Computed values

Formula, Space group, System, Functional, Remark, Result
Al₂SeS, -, "2D sheet, -2% biaxial strain in its plane", GGA-PBE, -, lowest optical phonon at the zone centre (negative if imaginary) 69.73 cm⁻¹
Li6CoMnN4, I222, -, PET-OMat-S (machine-learned potential), -, lowest optical phonon at the zone centre (negative if imaginary) 117.9 cm⁻¹
CuAu-type GaInP₂, -, at 1.5 GPa, r²SCAN, -, lowest optical phonon at the zone centre (negative if imaginary) 83.92 cm⁻¹
CdZnW₂O₈, "P2, monoclinic", -, PET-MAD-S 1.6 (machine-learned potential), -, lowest optical phonon at the zone centre (negative if imaginary) 64.00 cm⁻¹
Mg2ZrTiO6, I4/m, -, GGA-PBE, -, lowest optical phonon at the zone centre (negative if imaginary) -262.8 cm⁻¹
CoRh, "Cmcm, orthorhombic", -, PET-OMat-S (machine-learned potential), not the ground state, lowest optical phonon at the zone centre (negative if imaginary) 126.6 cm⁻¹
Fe₂CoPd, "P4/mmm, tetragonal", on the lattice of Fe2CoNi, PET-OMat-S (machine-learned potential), -, lowest optical phonon at the zone centre (negative if imaginary) 179.8 cm⁻¹
SiGe, "P3m1, trigonal", +0.8% biaxial strain in the (0001) plane, GGA-PBEsol, -, lowest optical phonon at the zone centre (negative if imaginary) 53.54 cm⁻¹
BaAl2HfO6, I-42m, -, SevenNet-0 (machine-learned potential), -, lowest optical phonon at the zone centre (negative if imaginary) -214.0 cm⁻¹
B₂NAs, "P4̄m2, tetragonal", +0.5% biaxial strain in the (110) plane, MACE-MPA-0+D3(BJ) (machine-learned potential), doubtful: it relaxed to a cell whose proportions differ from the given one's by over 8%, lowest optical phonon at the zone centre (negative if imaginary) 308.8 cm⁻¹
BaBi₂Pb, "P4/mmm, tetragonal", -, GGA-PBEsol, -, lowest optical phonon at the zone centre (negative if imaginary) 14.31 cm⁻¹
cassiterite (SnO₂), -, +1.2% shear strain between [100] and [001], GGA-PBEsol, -, lowest optical phonon at the zone centre (negative if imaginary) 102.7 cm⁻¹
MoSeTe, -, 2D sheet, LDA, -, lowest optical phonon at the zone centre (negative if imaginary) 137.5 cm⁻¹
YAlN₂, "R3m, rhombohedral", -, PET-OMat-S (machine-learned potential), -, lowest optical phonon at the zone centre (negative if imaginary) 149.2 cm⁻¹
MgSe₂, "I4/mmm, tetragonal", -, LDA, -, lowest optical phonon at the zone centre (negative if imaginary) -107.4 cm⁻¹
Ni₃Co₃Sn₂, "Pmm2, orthorhombic", -, PET-OMat-S (machine-learned potential), -, lowest optical phonon at the zone centre (negative if imaginary) 95.76 cm⁻¹
AgNiAl, R3m, -, SevenNet-l3i5 (machine-learned potential), -, lowest optical phonon at the zone centre (negative if imaginary) 75.86 cm⁻¹
V2WTi2C5, R-3m, -, MACE-MPA-0 (machine-learned potential), -, lowest optical phonon at the zone centre (negative if imaginary) 88.11 cm⁻¹
Cd₆S₃Te₂Se, "P31m, trigonal", -, GGA-PBE, -, lowest optical phonon at the zone centre (negative if imaginary) 34.95 cm⁻¹
Mg4Se3Te, P3m1, -, GGA-PBEsol, -, lowest optical phonon at the zone centre (negative if imaginary) 32.72 cm⁻¹; mean electronic relative permittivity 5.013; long-wavelength refractive index (mean over directions) 2.239
zinc-blende CuCl, -, -1% uniaxial strain along [001], GFN1-xTB (tight binding), -, lowest optical phonon at the zone centre (negative if imaginary) 216.1 cm⁻¹
MgZnSe₂, "R3m, rhombohedral", +0.75% biaxial strain in the (0001) plane, LDA, -, lowest optical phonon at the zone centre (negative if imaginary) 52.81 cm⁻¹
FeSeS, "Pmn2₁, orthorhombic", "+2.4% biaxial strain in the (100) plane, other dimensions held", GGA-PBEsol, -, lowest optical phonon at the zone centre (negative if imaginary) 157.2 cm⁻¹
hexagonal-diamond Ge, -, -, r²SCAN, -, lowest optical phonon at the zone centre (negative if imaginary) 53.85 cm⁻¹
Fe₅Ni, "P6̄m2, hexagonal", -, PET-OMat-S (machine-learned potential), -, lowest optical phonon at the zone centre (negative if imaginary) 93.99 cm⁻¹
CrMo₂N₃, "P3̄m1, trigonal", -, MACE-MPA-0 (machine-learned potential), -, lowest optical phonon at the zone centre (negative if imaginary) 84.08 cm⁻¹
GeBi₂Te₄, -, "2D sheet, +1.6% biaxial strain in its plane", GGA-PBEsol, -, lowest optical phonon at the zone centre (negative if imaginary) 30.88 cm⁻¹
Si, Ia-3, at 4.5 GPa, GGA-PBEsol, -, lowest optical phonon at the zone centre (negative if imaginary) 131.2 cm⁻¹
WMoTe₄, "P6̄m2, hexagonal", -, optB88-vdW, -, lowest optical phonon at the zone centre (negative if imaginary) 19.39 cm⁻¹
CrWSb₂, "P3̄m1, trigonal", -, MACE-MPA-0 (machine-learned potential), doubtful: it relaxed to a cell whose proportions differ from the given one's by over 8%, lowest optical phonon at the zone centre (negative if imaginary) 135.9 cm⁻¹
GeSi₂O₆, "C2, monoclinic", +2% uniaxial strain along [001], rigid-ion Morse (force field), -, lowest optical phonon at the zone centre (negative if imaginary) 136.7 cm⁻¹
Ni₂Pd, "P3̄m1, trigonal", -, SevenNet-l3i5 (machine-learned potential), -, lowest optical phonon at the zone centre (negative if imaginary) 83.71 cm⁻¹